First-principles data

DD-r2SCANH with spin-orbit coupling gives monoclinic Cu₂ZnSiTe₂Se₂ (space group C2, monoclinic) a calculated band gap Eg of 1.25 eV.
DFT (r2SCAN) gives ZrTi2O6 (space group P1) a net magnetic moment μ of 0.00 μB per atom.
r2SCAN+rVV10 predicts that the (100) surface plane of tetragonal ScIn (space group P4/mmm, tetragonal) has an E_surf of 1.48 J/m2.
r2SCAN+rVV10 predicts that the (022̄1) surface plane of rhombohedral Zn₃In₂Se₆ (space group R3, rhombohedral) (remark: may be polar) has an E_surf of 0.62 J/m2.
DFT (r2SCAN) predicts that Ti4FeSb2 (space group I4/mcm) has a ρ_calc of 6.26 g/cm^3, a signed distance to the hull of all other phases (positive above) of 33 meV per atom, a cohesive energy of 4.53 eV per atom and a N(EF) of 0.56 per eV per atom.
DFT (r2SCAN) gives rhombohedral Li₂BrCl (space group R3̄m, rhombohedral) a shear elastic modulus of 20 GPa and a tensile modulus of 50 GPa.
DFT (r2SCAN) gives the (110) surface plane of cubic MgRh₂Si (space group Fm3̄m, cubic) a meta-GGA (r2SCAN) adsorption energy for *C of 2.48 eV, a CH₃ adsorption energy (r2SCAN) of 0.64 eV and a r²SCAN adsorption energy difference ΔE_C − ΔE_CH₃ of 1.84 eV.
DFT (r2SCAN) predicts that the (210) surface plane of monoclinic Zn₁₆Si₁₆Sb₃₁P (space group C2, monoclinic) (remark: may be polar) has an E_surf of 0.65 J/m2.
a model fitted to full electron-phonon transport (PBEsol, on bands fitted to HSE06's) gives trigonal BaZnO₂ (space group P3₁21, trigonal) (carriers: electrons) an optimized power factor S²σ for electron doping (directional mean, model calibrated on full matrix elements) of 1.8 μW/(cm K²).
RPBE gives the (112̄) surface plane of monoclinic TaNb₅C₄ (space group C2/m, monoclinic) a CO adsorption energy using the revised PBE functional of Hammer, Hansen and Nørskov of -3.63 eV.
evGW0 from r2SCAN gives orthorhombic InGa₂N₃ (space group Cmc2₁, orthorhombic) a minimum direct band gap (evGW0) of 2.39 eV.
DFT (r2SCAN) predicts that Hf2TcIr (space group Fm-3m) has a bulk modulus B of 216 GPa.
r2SCAN+rVV10 gives CaCuP (space group P63/mmc) a bulk modulus B of 83 GPa.
r2SCAN+rVV10 gives Bi4Sb2S9 (space group C2/c) a bulk modulus B of 25 GPa.
DFT (r2SCAN) gives hexagonal VCrCo₆ (space group P6̄m2, hexagonal) an enthalpy of formation of 0.06 eV per atom.
DFT (r2SCAN) gives monoclinic HgCdO₂ (space group C2/m, monoclinic) a ρ_calc of 8.83 g/cm^3, a signed distance to the hull of all other phases (positive above) of -17 meV per atom and a cohesive energy of 2.66 eV per atom.